First-principles data

| Crystal | Symmetry | Theory | Formation energy from the elements [eV atom⁻¹] |
|---|---|---|---|
| orthorhombic AlSr₂Ge | Amm2, no. 38 | r2SCAN | -0.53 |
| tetragonal Al₂IrRhFe₂Hf₂ | P4̄m2, no. 115 | r2SCAN | -0.69 |
| monoclinic Mn₃YGe₂ | C2/m, no. 12 | r2SCAN | -0.47 |
| tetragonal Al₈Ru | I4/mmm, no. 139 | r2SCAN | -0.17 |
| Y3Al4Sn2 | P-62m | r2SCAN | -0.54 |
| triclinic Ag₄LiF₇ | P1, no. 1 | r2SCAN | -1.57 |
| rhombohedral CaTiTaP₃O₁₂ | R3c, no. 161 | r2SCAN+U | -2.88 |
| trigonal SnRaTeO₆ | P312, no. 149 | r2SCAN | -1.92 |
| monoclinic Os₂La₂Ge₂C | C2/m, no. 12 | r2SCAN | -0.65 |
| rhombohedral AlInZn₂La₄ | R3̄m, no. 166 | r2SCAN | -0.42 |
| cubic MnMo₃ | Pm3̄n, no. 223 | r2SCAN | 0.06 |
| cubic ZnSi₂₃ | Pm3̄n, no. 223 | r2SCAN | 0.12 |
| TiCrAs2 | P-3m1 | r2SCAN | -0.73 |
| trigonal Zn₂Au₂AgY | P3̄m1, no. 164 | r2SCAN | -0.51 |
| Fr2AgAmBr6 | Fm-3m | r2SCAN+rVV10 | -1.67 |
| cubic Cu₂TlKF₆ | Fm3̄m, no. 225 | r2SCAN | -2.12 |